Computed values

Calculations on Al5Cu (P2/m, No. 10) with GGA-PBEsol yield a mean bond length between the Cu site and its 12 nearest neighbours of 2.751 Å.